{"compound": "Cl solute at the bcc Mo Σ13 (431)[-111] STGB", "system": "boundary loaded with 0.99 solute atoms per nm²", "method": "PBEsol", "remark": "the same calculation in r2SCAN missed its lab check", "segregation energy from its most stable site in bulk Mo (negative if bound) (most stable site) [eV]": -1.50}